orthorhombic Pbca (antipolar) ZrO2 doped with La at a 6.25% cation-site fraction and O-deficient through 1.56% compensating and 1.56% uncompensated O-site vacancies, stress-free, Zr30La2O62 SQS supercell, one configuration
functional: LDA
remark: not checked against measurements
computed electronic band gap (counting any defect levels): 0.27 eV